Computed values

Ca2ZrPt4Ga3 in P-4m2
functional: DFT (r2SCAN)
DOS at E_F with SOC: 0.50 per eV per atom

Ca2RuZn3 in R-3m
functional: DFT (r2SCAN)
electric field gradient V_zz at Ca: 3.08 ×10²¹ V/m²
EFG asymmetry (Ca): 0.00
absolute value of the nuclear quadrupole coupling constant of calcium: 3.04 MHz
highest nuclear quadrupole resonance frequency of calcium: 0.651 MHz
electric field gradient V_zz at Ru: -3.55 ×10²¹ V/m²
EFG asymmetry (Ru): 0.00